We ran GGA-PBEsol on SnHgS2 in #156 (+1.5% uniaxial strain parallel to [11-20]) (remark: doubtful: it relaxed to a cell whose proportions differ from the given one's by over 8%; without LO-TO splitting) and found that its maximum zone-center phonon frequency (no LO-TO splitting) is 339 cm^-1.

When WAl in #123 is calculated with GGA-PBEsol (remark: without LO-TO splitting), the maximum zone-center phonon frequency (no LO-TO splitting) is 334 cm^-1.

When InBN2 in #115 (1.5 GPa) is calculated with GGA-PBEsol (remark: without LO-TO splitting), the maximum zone-center phonon frequency (no LO-TO splitting) is 886 cm^-1.

When Zr3SSe5 in #156 (1 GPa) is calculated with r2SCAN+D3(BJ) (remark: without LO-TO splitting), the maximum zone-center phonon frequency (no LO-TO splitting) is 320 cm^-1.